{"compound": "V2Au", "space_group": "C2/m", "method": "r2SCAN meta-GGA", "shortest center-to-vertex distance in the Au coordination polyhedron [Å]": 2.726, "first-shell Au bond distance (max.) [Å]": 3.320}
{"compound": "AuTlBr4", "space_group": "C2/m, no. 12", "method": "r²SCAN+rVV10", "shortest center-to-vertex distance in the Au coordination polyhedron [Å]": 2.451, "first-shell Au bond distance (max.) [Å]": 2.451}
{"compound": "InAuI2", "space_group": "C2/m, no. 12", "method": "r2SCAN meta-GGA", "shortest center-to-vertex distance in the Au coordination polyhedron [Å]": 2.599, "first-shell Au bond distance (max.) [Å]": 2.936}
{"compound": "TaAu5", "space_group": "C2/m, no. 12", "method": "r2SCAN meta-GGA", "shortest center-to-vertex distance in the Au coordination polyhedron [Å]": 2.822, "first-shell Au bond distance (max.) [Å]": 3.184}